Computed values

Zr8C2N (C2/m) by r²SCAN → intensity reflection coefficient at 450 nm 47 %, intensity reflection coefficient at 550 nm 48 %, intensity reflection coefficient at 633 nm 49 %, intensity reflection coefficient at 650 nm 49 %
FeMnTiSi (No. 216) by r²SCAN → intensity reflection coefficient at 450 nm 55 %, intensity reflection coefficient at 550 nm 56 %, intensity reflection coefficient at 633 nm 54 %, intensity reflection coefficient at 650 nm 54 %
Sc2NiCuGa4 (Amm2) by r²SCAN → intensity reflection coefficient at 450 nm 49 %, intensity reflection coefficient at 550 nm 52 %, intensity reflection coefficient at 633 nm 56 %, intensity reflection coefficient at 650 nm 56 %
MoW2V (No. 123) by r²SCAN → intensity reflection coefficient at 450 nm 55 %, intensity reflection coefficient at 550 nm 54 %, intensity reflection coefficient at 633 nm 59 %, intensity reflection coefficient at 650 nm 59 %
Al4InAg3Ba2 (No. 115) by r²SCAN → intensity reflection coefficient at 450 nm 48 %, intensity reflection coefficient at 550 nm 57 %, intensity reflection coefficient at 633 nm 62 %, intensity reflection coefficient at 650 nm 62 %
Ca5Pt2Sn (I4/mcm) by r²SCAN → intensity reflection coefficient at 450 nm 49 %, intensity reflection coefficient at 550 nm 49 %, intensity reflection coefficient at 633 nm 53 %, intensity reflection coefficient at 650 nm 52 %
ZrRh6Al5 (Cmmm) by r²SCAN → intensity reflection coefficient at 450 nm 43 %, intensity reflection coefficient at 550 nm 44 %, intensity reflection coefficient at 633 nm 48 %, intensity reflection coefficient at 650 nm 48 %
Gd5Si4 (Pnma) by r²SCAN → intensity reflection coefficient at 450 nm 45 %, intensity reflection coefficient at 550 nm 46 %, intensity reflection coefficient at 633 nm 45 %, intensity reflection coefficient at 650 nm 45 %
WRu5Ga4 (P4/mmm) by r²SCAN → intensity reflection coefficient at 450 nm 48 %, intensity reflection coefficient at 550 nm 49 %, intensity reflection coefficient at 633 nm 46 %, intensity reflection coefficient at 650 nm 46 %
Ga3AgTi2 (No. 44) by r²SCAN → intensity reflection coefficient at 450 nm 45 %, intensity reflection coefficient at 550 nm 45 %, intensity reflection coefficient at 633 nm 47 %, intensity reflection coefficient at 650 nm 48 %
MnTiB4 (No. 191) by r²SCAN → intensity reflection coefficient at 450 nm 47 %, intensity reflection coefficient at 550 nm 54 %, intensity reflection coefficient at 633 nm 54 %, intensity reflection coefficient at 650 nm 54 %
Fe2TiSi (P4/mmm) by r²SCAN → intensity reflection coefficient at 450 nm 59 %, intensity reflection coefficient at 550 nm 52 %, intensity reflection coefficient at 633 nm 52 %, intensity reflection coefficient at 650 nm 52 %
AcHg2Al2 (P4/nmm) by r²SCAN → intensity reflection coefficient at 450 nm 57 %, intensity reflection coefficient at 550 nm 58 %, intensity reflection coefficient at 633 nm 58 %, intensity reflection coefficient at 650 nm 57 %
PtRhNi2 (No. 139) by r²SCAN → intensity reflection coefficient at 450 nm 69 %, intensity reflection coefficient at 550 nm 71 %, intensity reflection coefficient at 633 nm 73 %, intensity reflection coefficient at 650 nm 73 %
Sr2NiO3F (I4mm) by r²SCAN+U → intensity reflection coefficient at 450 nm 12 %, intensity reflection coefficient at 550 nm 14 %, intensity reflection coefficient at 633 nm 8 %, intensity reflection coefficient at 650 nm 8 %
Cr3Hf2Si (No. 194) by r²SCAN → intensity reflection coefficient at 450 nm 53 %, intensity reflection coefficient at 550 nm 58 %, intensity reflection coefficient at 633 nm 59 %, intensity reflection coefficient at 650 nm 60 %